Calculated properties

* ordered GeTe0.75Se0.25 (R3m): r²SCAN (remark: doubtful: it includes the strain energy of another functional's geometry) alloy formation enthalpy from the R3m parent compounds GeTe and GeSe 8.770 meV/atom